Computed values

| Crystal | System | Theory | Remark | Result |
|---|---|---|---|---|
| Σ5 (310)[001] symmetric tilt grain boundary in bcc Mo | tension along z (GB normal) at 0 K, εxx = εyy = 0, 26-site bicrystal, min. width 3.2 Å, inter-GB distance 13 Å, ENCUT = 450 eV, εzz referred to the pure bicrystal length, σzz > 0 for tension | r2SCAN meta-GGA | not fully relaxed | normal stress under 15% tensile strain 19.9 GPa |
| perfect crystal of fcc Cu | tensile test along the (111) normal at 0 K with fixed in-plane lattice parameters and no shear, slip prevented by using the smallest cell, tension taken as positive | RPBE | - | normal stress under 0% tensile strain 0.0 GPa; normal stress under 3% tensile strain 5.4 GPa; normal stress under 6% tensile strain 9.6 GPa; normal stress under 9% tensile strain 13.0 GPa; normal stress under 12% tensile strain 15.6 GPa; normal stress under 15% tensile strain 17.3 GPa |